Simulation summary

a shorted capacitor of wurtzite Al0.67Sc0.33N (0001) between Ti-ended TiN(111) electrodes, 8 cation planes thick, ordered alloy with zigzag chains of the rarer cation, rock-salt TiN strained to fit the film, abrupt single-domain model, at the interface that the polarization points away from | r²SCAN+rVV10 (remark: not checked against measurements; the electrode is strained by up to 5.6%) | areal density of contacts from the film's N to the electrode's Ti: 25.3 per nm² | shortest length of contacts from the film's N to the electrode's Ti: 2.21 Å | mean length of contacts from the film's N to the electrode's Ti: 2.30 Å | areal density of contacts from the film's Al to the electrode's Ti: 14.5 per nm² | shortest length of contacts from the film's Al to the electrode's Ti: 2.64 Å | mean length of contacts from the film's Al to the electrode's Ti: 2.87 Å